compound  symmetry  case  functional  nearest-neighbour Pt–P distance, charge state +2 [Å]  nearest-neighbour Pt–P distance, charge state +1 [Å]
zinc-blende aluminum phosphide  F4̄3m  platinum interstitial defect (Ptᵢ)  r2SCAN meta-GGA  2.20  2.32